First-principles data

crystal, symmetry, theory, interband part of Im ε(ω) at a photon energy of 3 eV, interband part of Im ε(ω) at a photon energy of 5 eV
AsNiSr, "P6₃/mmc, No. 194", r²SCAN, 5.2, 4.3